Calculated properties

The (100) surface of In2O3 (C2/m) (17.4 Å film) was studied in DFT-r2SCAN, where its ionization potential equals 6.53 eV. Measurements on In2O3 (Ia-3) find an ionisation energy of 8.15 eV. A neutral vacant W site (VW) in W2Ni3Si Laves phase (simulation box of 36 atoms) was studied in DFT-PBEsol, where its density of states within about 0.4 eV of the Fermi level equals 0.947 states/eV per atom. Sn2GeSe6 (P-31m, trigonal) was studied in HSE06@PBE, where its computed smallest direct gap equals 1.001 eV. Within DFT-PBEsol, SrCaTi2O6 (I-42m, tetragonal) is found to have a lattice constant a of 5.413 Å, a lattice constant c of 7.814 Å, a density of 4.634 g/cm³, a mean distance to the nearest neighbour of 2.059 Å and a shortest distance between two atoms of 1.949 Å. ordered Mo0.5W0.5Si2 (Cmmm, orthorhombic) was studied in SCAN, where its density of states within about 0.4 eV of the Fermi level equals 0.096 states/eV per atom. Within DFT-PBEsol, a neutral vacant Ta site (VTa) (next to 10 Al and 2 Ta) in Ta3Al5 (Pmmm, orthorhombic) (32-atom simulation cell, Ta-rich chemical potentials) is found to have a formation energy of 1.05 eV. L12 FePd3 (Pm-3m, cubic) was studied in MEAM (force field), where its volume equals 14.2 Å³ per atom. WMo2 (Fmmm, orthorhombic) was studied in DFT-PBE, where its density of states within about 0.2 eV of the Fermi level equals 0.549 states/eV per atom and its mean Fermi velocity equals 7.535 10⁵ m/s. ordered Hf0.5Ti0.5S2 (Pc, monoclinic) was studied in DFT-PBE (remark: doubtful), where its static dielectric constant equals 28.3. A (010)-oriented film of ZrO2 (thickness ≈ 8 Å, Hf substituted for the outermost Zr) was studied in DFT-r2SCAN, where its computed band gap equals 2.45 eV. A free-standing 2D crystal of Sn3ZnO4 (Amm2, orthorhombic) (1-layer slab) was studied in PBE+D3(BJ) (remark: doubtful), where its ionization potential equals 5.25 eV. Within HSE06@PBE, the (111) surface of Mg3P2 (Pn-3m) (10.4 Å film) is found to have an electron affinity of 2.57 eV. Within DFT-PBEsol, Cu-site Cd (CdCu) in LiYCu4 (F-43m, cubic) (1-in-16 replacement) is found to have a substitution energy of 0.23 eV. Within rev-vdW-DF2, a free-standing 2D crystal of SnBiSbTe4 (R3m, rhombohedral) (2 layers thick) (remark: doubtful) is found to have an electron affinity of 4.53 eV. Within DFT-r2SCAN, a neutral Si vacancy (next to 1 C) in Si7C (P-43m) (32-atom cell) is found to have a largest shift of a host atom of 0.404 Å. a rock salt ScN(0 0 1) slab (Fm-3m, cubic) (15.8 Å thick layer) was studied in DFT-PBEsol (remark: doubtful: it includes the strain energy of another functional's geometry), where its surface energy equals 1.38 J/m². Within DFT-PBE, a neutral vacant Te site (VTe) in rhombohedral AgSbTe2 (28-atom supercell, referenced to the pure elements) is found to have a formation energy of 1.44 eV. Within LDA (VWN), the (0001) surface of Cu2ZrP2 (P-3m1) (6.1 Å film) is found to have a density of states within about 0.2 eV of the Fermi level of 0.196 states/eV per atom. Within DFT (LDA), a sheet of CuSnO2 (P4mm) (3 layers) (remark: doubtful) is found to have a work function of 5.55 eV. A free-standing 2D crystal of CrPt3Se8 (P2/m, monoclinic) (1-layer slab) was studied in rev-vdW-DF2, where its work function equals 5.54 eV. Te2TiO6 (P21/c, monoclinic) was studied in SevenNet-0 (machine-learned potential), where its shear modulus (Hill average) equals 12.30 GPa, its Young's modulus (Hill average) equals 30.28 GPa, its highest zone-centre vibration of the computed cell equals 738.2 cm⁻¹, its Poisson's ratio (Hill average) equals 0.231, its longitudinal speed of sound in a polycrystal equals 2.897 km/s and its transverse speed of sound in a polycrystal equals 1.714 km/s. wurtzite ZnSe (P63mc) (under +2% of biaxial strain in the (0001) plane) was studied in DFT-HSE06, where its computed widest gap near the Fermi level equals 2.259 eV and its computed gap between filled and empty levels equals 2.259 eV. As measured, unstrained ZnSe (wurtzite, P63mc) has a band gap of 2.83 eV. a ZrReSi(10-10) slab (P-62m, hexagonal) (12.0 Å thick layer) was studied in DFT-r2SCAN, where its density of states within about 0.2 eV of the Fermi level equals 0.472 states/eV per atom. A free-standing 2D crystal of orthorhombic GeSe (1-layer slab) was studied in DFT (LDA) (remark: doubtful: it includes the strain energy of another functional's geometry), where its formation energy equals -0.10 eV per atom.